S hop along Si2+–O–Si4+ (Si(001)/SiO₂ interface, model A, crossing 15, θ(Si–O–Si) = 142°) by r2SCAN (VASP, on a learned potential's structure, repeats: 2x2x1) => activation barrier Ea for the diffusion jump 0.98 eV
oxygen diffusion via Si⁰–Si²⁺–O in Si(001)/SiO₂ interface model B (entry 35, d(Si–Si) = 2.42 Å, ∠Si–O–Si = 145°) for charge q = +1 by r2SCAN (CP2K, relaxed, arrangements: 3, mesh: 1, test path: True) => activation barrier Ea for the diffusion jump 6.41 eV
phosphorus diffusion via the Si⁰–Si²⁺–O pathway at the -0.5% strained SiO₂/Si(110) interface (model E, entry 30, d(Si–Si) = 2.35 Å, ∠Si–O–Si = 138°) by r2SCAN (VASP, on a learned potential's structure) => activation barrier Ea for the diffusion jump 0.62 eV
Si migration along O-Si⁴⁺-O at the Si(111)/SiO₂ interface (model A, around site 12, Si-O-Si angles 133° and 130°) by HSE06 (VASP, on relaxed structures, arrangements: 3, test path: True) => activation barrier Ea for the diffusion jump 0.0200 eV